Simulation summary

At the PBEsol level, Ga2 O6 Sc1 Y1 (space group R3) shows a mean atomic volume of 11.2 Å^3/atom.